DFT results

| compound | space group | case | functional | remark | result |
|---|---|---|---|---|---|
| InSb | - | (110) surface slab, ~9 Å thick | PBE | - | calculated smallest direct gap 0.727 eV |
| PbCdSSe | P3m1 | Ag substituting for Cd, substitution level 1/9 | rev-vdW-DF2 | - | calculated max. energy gap near E_F 0.448 eV; calculated energy of the lowest unoccupied state relative to the highest occupied state 0.000 eV |
| (010) Sn₂Ge₂C surface | Cm | 3.9-Å-thick slab | r²SCAN | - | electron affinity (EA) 3.99 eV |
| TaZrS₄ | P2/m | neutral Ta on the Zr site, supercell of 24 atoms | PBE+D3(BJ) | - | DOS near E_F (about ±0.4 eV) 0.400 states/eV per atom |
| GaAl₅P₃As₃ | P3m1 | Pb substituting for Al (site 3 of 5), substitution level 1/20 | WC | doubtful: it includes the strain energy of another functional's geometry | substitutional energy 2.37 eV |
| 1T-VS₂ | P3̄m1 | freestanding sheet, 4-layer | r2SCAN+D3(BJ) | - | average nearest-neighbor distance 2.335 angstrom; geometric thickness (center to center of the outermost atoms) 20.27 angstrom; mean interlayer distance 5.790 angstrom |
| (112̄0) ordered Cd₀.₅Zn₀.₅Se surface | P3m1 | 8.4-Å-thick slab | PBEsol | doubtful: it includes the strain energy of another functional's geometry | γ_surf 0.29 J m⁻² |
| NaCu₄S₃O | P3m1 | - | SCAN | doubtful: it includes the strain energy of another functional's geometry | enthalpy of mixing ΔH_mix from the P3̄m1 end members NaCu₄S₄ and NaCu₄O₄ 31.95 meV per atom |
| BaPtSb | P-6m2 | Ga substituting for Sb, 1 in 8 | PBEsol | - | DOS near E_F (about ±0.4 eV) 0.577 states/eV per atom |
| Mg2Zn3Te5 | R3m | (010) surface, 6.6 Å film | PBEsol | - | electron affinity (EA) 3.54 eV |
| Hf3SSe5 | P3m1 | neutral H interstitial, 36-atom cell, from the pure elements | PBE | doubtful: it includes the strain energy of another functional's geometry | energy of formation 0.98 eV |
| Ni2GeSi | Pmc21 | (010) surface, 11.3 Å film | PBEsol | - | E_vac − E_F 4.45 eV |
| Hf2TiSi3C6 | Cm | - | PBE | doubtful | orientationally averaged effective hole mass (harmonic average) 1.122 m_0 |
| (010) orthorhombic Cu₂GeSe₃ surface | - | 11.9-Å-thick slab | PBE | - | E_vac − E_F 4.78 eV |
| Mo2C | Pbcn | (010) surface, 12.1 Å film | PBE | - | DOS near E_F (about ±0.2 eV) 0.659 states/eV per atom |
| WO₃ | Pm3̄m | neutral O interstitial, supercell of 32 atoms | r²SCAN | - | total spin magnetic moment of the cell 2 μ_B; largest local magnetic moment (spin contribution) 1.627 μ_B |
| HfZr₂TiO₈ | Pm | neutral H interstitial, supercell of 24 atoms | mBJ | - | calculated max. energy gap near E_F 3.309 eV; calculated energy of the lowest unoccupied state relative to the highest occupied state 0.628 eV |
| HfZrN2 | C2/m | - | SevenNet-l3i5 (machine-learned potential) | - | volume per atom 12.0 Å3/atom |
| Ge₇C | P3m1 | neutral vacant Ge site (site 3 of 7), supercell of 32 atoms, under carbon-rich conditions | LDA | doubtful: it includes the strain energy of another functional's geometry | energy of formation 2.03 eV |
| CdHgS2 | P3m1 | - | vdW-DF-cx | - | calculated smallest direct gap 0.192 eV |
| Hf₂ZrS₆ | C2/m | - | LDA | - | calculated E_gap 0.62 eV |
| BiSb₃Te₆ | Cm | neutral vacant Sb site (site 1 of 3), 30-atom supercell, referenced to the pure elements | PBE+D3(BJ) | - | energy of formation 1.71 eV |
| (100) InGaAl₂N₄ surface | I4̄ | 9.1-Å-thick slab | PBEsol | - | calculated E_gap 0.45 eV |
| AlIn₅WO₁₂ | P1 | - | TPSS | doubtful: it includes the strain energy of another functional's geometry | enthalpy of formation -1.88 eV/atom |